| formula | space group | case | functional | (0001) out-of-plane strain [%] |
|---|---|---|---|---|
| WC-type NbN | P-6m2 | -1.5% biaxial strain in the (0001) plane | DFT-PBEsol | 0.582 |